First-principles data

PBEsol run on NaAu₃HfTe₄ (P4̄3m) finished: V/N = 30.3 Å³ per atom
PET-MAD-S 1.6 (machine-learned potential) run on Cs₂NaRhCl₆ (Fm3̄m) finished: V/N = 27.2 Å³ per atom
r2SCAN run on B2 CoAl, +3% shear strain between [001] and [110] (remark: without LO-TO splitting) finished: highest phonon wavenumber at q = 0 (without LO–TO splitting) = 370 1/cm
LAK run on InAl (Cmcm) (remark: doubtful) finished: N(E) within ~0.2 eV of E_F = 0.365 states/eV per atom
r2SCAN run on ordered Rb₀.₈K₀.₂H (R3̄m) (remark: doubtful) finished: effective mass of electrons = 0.50 m₀
DD-r2SCANH run on Li₄Sr₃Ge₂N₆ (C2/m) finished: calculated band gap E_g = 4.12 eV
SCAN run on IrCuAl₂ (Fm3̄m) finished: N(E) within ~0.2 eV of E_F = 0.339 states/eV per atom, ⟨v_F⟩ = 8.617 10⁵ m/s
PBEsol run on MgN6 (Fddd) (remark: without LO-TO splitting) finished: highest phonon wavenumber at q = 0 (without LO–TO splitting) = 2248 1/cm